{"formula": "isolated Ru adatom on Rh(111) under 1.5% biaxial tensile strain", "xc": "PBEsol", "remark": "functionals disagree on its spin", "shortest distance to an Rh atom at the most stable adsorption site [Å]": 2.33, "height above the topmost atom of the clean surface at the most stable adsorption site [Å]": 1.54, "Bader charge in the most favourable adsorption site [e]": 0.17, "adatom local spin magnetic moment, magnitude, by Hirshfeld analysis at the energetically most favorable site [μB]": 0.00, "hcp-site energy referenced to the fcc site [eV]": -0.232}